Calculated properties

According to DFT (r2SCAN), an O atom (bonded to 3 Ga; 2.79 Å from the defect) at an O vacancy (charge 0; the missing O was bonded to 4 Ga; nearest metals Ga at 1.2 Å, Ga at 1.7 Å, Ga at 2.2 Å, Ga at 2.5 Å and Ga at 3.5 Å) in amorphous Ga2O3 (remark: not checked against measurements; a learned potential made the glass; with the core hole its sign may differ) has an O 1s binding energy shift without final-state effects, relative to the O average in the defect-free film of 0.43 eV and an initial-state O 1s core-level shift (CLS) from the same atom's binding energy in the pristine structure of -0.21 eV.

According to DFT (r2SCAN), an O atom (bonded to 1 In and 3 Zn; 3.91 Å from the defect) at interstitial H (charge -1; as a hydroxyl; nearest metals Zn at 2.3 Å, In at 2.4 Å, Zn at 2.5 Å, Zn at 2.6 Å and In at 3.1 Å) in a-InZnO (In:Zn = 1:2) (remark: not checked against measurements; a learned potential made the glass; it may ionize in a larger cell; metals trap two of the electrons, and in HSE06 such forms are almost never as stable as charge +1; includes a lasting rearrangement of the glass; without the cell's charged background, about 0.2 eV higher per unit of positive charge; with the core hole its sign may differ) has an O 1s binding energy shift without final-state effects, relative to the O average in the defect-free film of 0.10 eV and an initial-state O 1s core-level shift (CLS) from the same atom's binding energy in the pristine structure of -0.06 eV.

According to DFT (r2SCAN), an O atom (bonded to 2 In, 1 Ga and 1 Zn; 2.93 Å from the defect) at an O vacancy (charge 0; the missing O was bonded to 2 In, 1 Ga and 1 Zn; nearest metals In at 1.8 Å, Zn at 1.9 Å, In at 2.3 Å, Zn at 3.2 Å and Ga at 3.2 Å) in a-InGaZnO (In:Ga:Zn = 1:3:2) (remark: not checked against measurements; a learned potential made the glass; includes a lasting rearrangement of the glass; with the core hole its sign may differ) has an O 1s binding energy shift without final-state effects, relative to the O average in the defect-free film of 0.11 eV and an initial-state O 1s core-level shift (CLS) from the same atom's binding energy in the pristine structure of 0.34 eV.

According to DFT (r2SCAN), an O atom (bonded to 3 In; 3.18 Å from the defect) at interstitial H (charge -1; as a hydroxyl; nearest metals In at 2.6 Å, In at 2.7 Å, In at 2.7 Å, In at 3.0 Å and In at 3.1 Å) in a-InZnO (In:Zn = 5:1) (remark: not checked against measurements; a learned potential made the glass; it may ionize in a larger cell; metals trap two of the electrons, and in HSE06 such forms are almost never as stable as charge +1; includes a lasting rearrangement of the glass; without the cell's charged background, about 0.2 eV higher per unit of positive charge; with the core hole its sign may differ) has an O 1s binding energy shift without final-state effects, relative to the O average in the defect-free film of 0.20 eV and an initial-state O 1s core-level shift (CLS) from the same atom's binding energy in the pristine structure of 0.12 eV.

According to DFT (r2SCAN), an O atom (bonded to 4 Ga; 3.54 Å from the defect) at an O vacancy holding one H (charge -1; as H on metal; the missing O was bonded to 2 Ga and 1 Zn; nearest metals Ga at 1.4 Å, Ga at 1.8 Å, Zn at 2.8 Å, Ga at 3.2 Å and Ga at 3.3 Å) in a-GaZnO (Ga:Zn = 5:1) (remark: not checked against measurements; a learned potential made the glass; metals trap two of the electrons; without the cell's charged background, about 0.2 eV higher per unit of positive charge; with the core hole its sign may differ) has an O 1s binding energy shift without final-state effects, relative to the O average in the defect-free film of 0.23 eV and an initial-state O 1s core-level shift (CLS) from the same atom's binding energy in the pristine structure of 0.02 eV.

At the DFT (r2SCAN) level, an O atom (bonded to 1 In and 1 Ga; to 2 In and 1 Ga without the defect; 1.68 Å from the defect) at interstitial H (charge +1; as a hydroxyl; nearest metals In at 2.5 Å, Zn at 2.5 Å, Zn at 2.8 Å, In at 2.9 Å and In at 3.0 Å) in a-InGaZnO (In:Ga:Zn = 3:2:1) (remark: not checked against measurements; a learned potential made the glass; without the cell's charged background, about 0.2 eV higher per unit of positive charge; with the core hole its sign may differ) shows an O 1s binding energy shift without final-state effects, relative to the O average in the defect-free film of -0.12 eV and an initial-state O 1s core-level shift (CLS) from the same atom's binding energy in the pristine structure of -0.18 eV.

According to DFT (r2SCAN), an O atom (bonded to 2 Ga and 1 Zn; 2.58 Å from the defect) at an O vacancy (charge +2; the missing O was bonded to 2 Ga and 2 Zn; nearest metals Ga at 2.1 Å, Ga at 2.3 Å, Zn at 2.4 Å, Zn at 2.7 Å and Ga at 3.6 Å) in a-GaZnO (Ga:Zn = 2:1) (remark: not checked against measurements; a learned potential made the glass; without the cell's charged background, about 0.2 eV higher per unit of positive charge; with the core hole its sign may differ) has an O 1s binding energy shift without final-state effects, relative to the O average in the defect-free film of 0.63 eV and an initial-state O 1s core-level shift (CLS) from the same atom's binding energy in the pristine structure of 0.39 eV.

According to DFT (r2SCAN), an O atom (of a hydroxyl; neighbours In at 2.19 Å (which has 6 O), In at 2.32 Å (5 O), In at 2.41 Å (6 O); H at 0.985 Å; 0.98 Å from the defect) at two interstitial H from a split H2 (charge 0; as one H on metal and a hydroxyl; the metals nearest to either H are Zn at 1.7 Å, Zn at 2.0 Å, In at 2.5 Å, In at 2.6 Å and In at 2.6 Å) in a-InGaZnO (In:Ga:Zn = 5:1:3) (remark: not checked against measurements; a learned potential made the glass; with the core hole its sign may differ) has an O 1s binding energy shift without final-state effects, relative to the O average in the defect-free film of 0.97 eV and an initial-state O 1s core-level shift (CLS) from the same atom's binding energy in the pristine structure of 1.05 eV.

According to DFT (r2SCAN), an O atom (bonded to 4 In; 3.75 Å from the defect) at an O vacancy (charge 0; the missing O was bonded to 3 In; nearest metals In at 1.8 Å, In at 2.0 Å, In at 2.6 Å, In at 3.5 Å and In at 3.8 Å) in amorphous In2O3 (remark: not checked against measurements; a learned potential made the glass; the structure isn't a minimum in HSE06; with the core hole its sign may differ) has an O 1s binding energy shift without final-state effects, relative to the O average in the defect-free film of 0.18 eV and an initial-state O 1s core-level shift (CLS) from the same atom's binding energy in the pristine structure of -0.11 eV.

At the DFT (r2SCAN) level, an O atom (bonded to 3 Ga; to 1 In and 3 Ga without the defect; 2.73 Å from the defect) at an O vacancy holding two H (charge +2; as one H on metal and a hydroxyl; the missing O was bonded to 1 In and 2 Ga; nearest metals Ga at 1.8 Å, In at 2.2 Å, Ga at 2.5 Å, Ga at 3.4 Å and Ga at 3.8 Å) in a-InGaZnO (In:Ga:Zn = 2:3:1) (remark: not checked against measurements; a learned potential made the glass; without the cell's charged background, about 0.2 eV higher per unit of positive charge; with the core hole its sign may differ) shows an O 1s binding energy shift without final-state effects, relative to the O average in the defect-free film of 0.05 eV and an initial-state O 1s core-level shift (CLS) from the same atom's binding energy in the pristine structure of 0.15 eV.

According to DFT (r2SCAN), an O atom (of a hydroxyl; neighbours Ga at 1.92 Å (which has 4 O), Zn at 2.12 Å (4 O), Zn at 2.34 Å (5 O); H at 0.974 Å; 0.97 Å from the defect) at interstitial H (charge -1; as a hydroxyl; nearest metals Zn at 2.5 Å, Ga at 2.5 Å, Zn at 2.6 Å, Zn at 2.7 Å and Zn at 3.0 Å) in a-GaZnO (Ga:Zn = 1:2) (remark: not checked against measurements; a learned potential made the glass; metals trap two of the electrons, and in HSE06 such forms are almost never as stable as charge +1; includes a lasting rearrangement of the glass; without the cell's charged background, about 0.2 eV higher per unit of positive charge; with the core hole its sign may differ) has an O 1s binding energy shift without final-state effects, relative to the O average in the defect-free film of 0.98 eV and an initial-state O 1s core-level shift (CLS) from the same atom's binding energy in the pristine structure of 1.29 eV.

According to DFT (r2SCAN), an O atom (bonded to 1 In and 3 Zn; 3.87 Å from the defect) at an O vacancy holding two H (charge 0; as two H on metals; the missing O was bonded to 1 In and 3 Zn; nearest metals In at 2.0 Å, Zn at 2.1 Å, Zn at 2.1 Å, Zn at 2.3 Å and In at 3.3 Å) in amorphous In-Zn oxide (In:Zn = 1:3) (remark: not checked against measurements; a learned potential made the glass; with the core hole its sign may differ) has an O 1s binding energy shift without final-state effects, relative to the O average in the defect-free film of 0.02 eV and an initial-state O 1s core-level shift (CLS) from the same atom's binding energy in the pristine structure of -0.17 eV.

According to DFT (r2SCAN), an O atom (bonded to 2 In and 1 Ga; 3.78 Å from the defect) at an O vacancy (charge 0; the missing O was bonded to 3 In and 1 Ga; nearest metals In at 1.7 Å, In at 2.0 Å, Ga at 2.4 Å, In at 2.7 Å and In at 3.6 Å) in a-InGaO (In:Ga = 3:1) (remark: not checked against measurements; a learned potential made the glass; with the core hole its sign may differ) has an O 1s binding energy shift without final-state effects, relative to the O average in the defect-free film of -0.11 eV and an initial-state O 1s core-level shift (CLS) from the same atom's binding energy in the pristine structure of 0.03 eV.

According to DFT (r2SCAN), an O atom (bonded to 4 Zn; 2.41 Å from the defect) at an O vacancy (charge 0; the missing O was bonded to 1 Ga and 3 Zn; nearest metals Ga at 1.5 Å, Zn at 1.6 Å, Zn at 2.7 Å, Zn at 2.8 Å and Zn at 3.1 Å) in a-GaZnO (Ga:Zn = 1:5) (remark: not checked against measurements; a learned potential made the glass; with the core hole its sign may differ) has an O 1s binding energy shift without final-state effects, relative to the O average in the defect-free film of -0.33 eV and an initial-state O 1s core-level shift (CLS) from the same atom's binding energy in the pristine structure of 0.06 eV.

At the DFT (r2SCAN) level, an O atom (bonded to 2 In and 1 Ga; 3.34 Å from the defect) at an O vacancy (charge 0; the missing O was bonded to 2 In and 2 Ga; nearest metals Ga at 1.5 Å, In at 1.8 Å, In at 2.2 Å, Ga at 2.5 Å and Ga at 3.7 Å) in a-InGaO (In:Ga = 1:2) (remark: not checked against measurements; a learned potential made the glass; with the core hole its sign may differ) shows an O 1s binding energy shift without final-state effects, relative to the O average in the defect-free film of 0.09 eV and an initial-state O 1s core-level shift (CLS) from the same atom's binding energy in the pristine structure of -0.26 eV.

According to DFT (r2SCAN), an O atom (bonded to 3 In; to 4 In without the defect; 3.63 Å from the defect) at an O vacancy (charge +2; the missing O was bonded to 2 In and 2 Ga; nearest metals Ga at 2.3 Å, Ga at 2.3 Å, In at 2.4 Å, In at 2.4 Å and In at 3.6 Å) in a-InGaO (In:Ga = 2:1) (remark: not checked against measurements; a learned potential made the glass; without the cell's charged background, about 0.2 eV higher per unit of positive charge; with the core hole its sign may differ) has an O 1s binding energy shift without final-state effects, relative to the O average in the defect-free film of -0.55 eV and an initial-state O 1s core-level shift (CLS) from the same atom's binding energy in the pristine structure of -0.13 eV.

According to DFT (r2SCAN), an O atom (bonded to 2 In, 1 Ga and 1 Zn; 3.04 Å from the defect) at an O vacancy holding two H (charge 0; as one H on metal and a hydroxyl; the missing O was bonded to 2 In and 1 Ga; nearest metals Ga at 1.9 Å, In at 2.3 Å, In at 2.5 Å, Zn at 3.2 Å and Zn at 3.8 Å) in a-InGaZnO (In:Ga:Zn = 5:1:6) (remark: not checked against measurements; a learned potential made the glass; it may ionize in a larger cell; with the core hole its sign may differ) has an O 1s binding energy shift without final-state effects, relative to the O average in the defect-free film of 0.26 eV and an initial-state O 1s core-level shift (CLS) from the same atom's binding energy in the pristine structure of 0.06 eV.

At the DFT (r2SCAN) level, an O atom (neighbours Ga at 1.91 Å (which has 3 O), In at 2.20 Å (6 O), In at 2.22 Å (5 O), In at 2.31 Å (6 O); 2.61 Å from the defect) at an O vacancy with one H 3.5 Å away (charge -1; as H on metal; the missing O was bonded to 2 In and 1 Ga; the metals nearest to the vacant site are In at 1.7 Å, In at 1.8 Å, In at 2.1 Å, In at 3.0 Å and In at 3.6 Å) in a-InGaZnO (In:Ga:Zn = 4:1:1) (remark: not checked against measurements; a learned potential made the glass; it may ionize in a larger cell; metals trap two of the electrons, and in HSE06 such forms are almost never as stable as charge +1; without the cell's charged background, about 0.2 eV higher per unit of positive charge; with the core hole its sign may differ) shows an O 1s binding energy shift without final-state effects, relative to the O average in the defect-free film of 0.32 eV and an initial-state O 1s core-level shift (CLS) from the same atom's binding energy in the pristine structure of 0.38 eV.

According to DFT (r2SCAN), an O atom (bonded to 1 Ga and 3 Zn; 2.59 Å from the defect) at interstitial H (charge -1; as H on metal; nearest metals In at 1.8 Å, Zn at 1.9 Å, Zn at 2.5 Å, Zn at 3.0 Å and Zn at 3.0 Å) in a-InGaZnO (In:Ga:Zn = 1:3:6) (remark: not checked against measurements; a learned potential made the glass; usually not the lowest form at this charge; without the cell's charged background, about 0.2 eV higher per unit of positive charge; with the core hole its sign may differ) has an O 1s binding energy shift without final-state effects, relative to the O average in the defect-free film of 0.09 eV and an initial-state O 1s core-level shift (CLS) from the same atom's binding energy in the pristine structure of 0.09 eV.

At the DFT (r2SCAN) level, an O atom (bonded to 1 In, 1 Ga and 1 Zn; 2.41 Å from the defect) at an O vacancy with one H 3.7 Å away (charge -1; as H on metal; the missing O was bonded to 1 In and 2 Zn; the metals nearest to the vacant site are In at 1.7 Å, Zn at 1.8 Å, Zn at 1.9 Å, Zn at 2.5 Å and Zn at 3.2 Å) in low-density amorphous InGaZnO4 (5.24 g/cm³) (remark: not checked against measurements; a learned potential made the glass; metals trap two of the electrons, and in HSE06 such forms are almost never as stable as charge +1; without the cell's charged background, about 0.2 eV higher per unit of positive charge; with the core hole its sign may differ) shows an O 1s binding energy shift without final-state effects, relative to the O average in the defect-free film of -0.28 eV and an initial-state O 1s core-level shift (CLS) from the same atom's binding energy in the pristine structure of -0.12 eV.

According to DFT (r2SCAN), an O atom (bonded to 1 In and 2 Ga; 3.25 Å from the defect) at interstitial H (charge -1; as H on metal; nearest metals Ga at 1.5 Å, In at 2.3 Å, Ga at 2.3 Å, Ga at 3.5 Å and Ga at 3.5 Å) in a-InGaO (In:Ga = 1:5) (remark: not checked against measurements; a learned potential made the glass; usually not the lowest form at this charge; includes a lasting rearrangement of the glass; without the cell's charged background, about 0.2 eV higher per unit of positive charge; with the core hole its sign may differ) has an O 1s binding energy shift without final-state effects, relative to the O average in the defect-free film of -0.23 eV and an initial-state O 1s core-level shift (CLS) from the same atom's binding energy in the pristine structure of -0.05 eV.

According to DFT (r2SCAN), an O atom (bonded to 1 In and 2 Ga; 2.87 Å from the defect) at interstitial H (charge +1; as a hydroxyl; nearest metals Ga at 2.4 Å, In at 2.8 Å, Ga at 2.8 Å, Ga at 3.0 Å and In at 3.1 Å) in a-InGaZnO (In:Ga:Zn = 1:4:1) (remark: not checked against measurements; a learned potential made the glass; without the cell's charged background, about 0.2 eV higher per unit of positive charge; with the core hole its sign may differ) has an O 1s binding energy shift without final-state effects, relative to the O average in the defect-free film of 0.62 eV and an initial-state O 1s core-level shift (CLS) from the same atom's binding energy in the pristine structure of 0.09 eV.

At the DFT (r2SCAN) level, an O atom (bonded to 4 In; 2.85 Å from the defect) at an O vacancy holding one H (charge -1; as H on metal; the missing O was bonded to 3 In and 1 Ga; nearest metals Ga at 1.9 Å, In at 2.4 Å, In at 2.6 Å, In at 2.7 Å and In at 3.1 Å) in a-InGaO (In:Ga = 1:1) (remark: not checked against measurements; a learned potential made the glass; it may ionize in a larger cell; metals trap two of the electrons, and in HSE06 such forms are almost never as stable as charge +1; includes a lasting rearrangement of the glass; without the cell's charged background, about 0.2 eV higher per unit of positive charge; with the core hole its sign may differ) shows an O 1s binding energy shift without final-state effects, relative to the O average in the defect-free film of 0.34 eV and an initial-state O 1s core-level shift (CLS) from the same atom's binding energy in the pristine structure of 0.16 eV.

According to DFT (r2SCAN), an O atom (bonded to 4 Zn; 3.10 Å from the defect) at an O vacancy holding one H (charge -1; as H on metal; the missing O was bonded to 1 Ga and 3 Zn; nearest metals Ga at 1.8 Å, Zn at 2.6 Å, Zn at 2.6 Å, Zn at 2.7 Å and Ga at 2.8 Å) in a-GaZnO (Ga:Zn = 1:1) (remark: not checked against measurements; a learned potential made the glass; metals trap two of the electrons; includes a lasting rearrangement of the glass; without the cell's charged background, about 0.2 eV higher per unit of positive charge; with the core hole its sign may differ) has an O 1s binding energy shift without final-state effects, relative to the O average in the defect-free film of -0.27 eV and an initial-state O 1s core-level shift (CLS) from the same atom's binding energy in the pristine structure of 0.05 eV.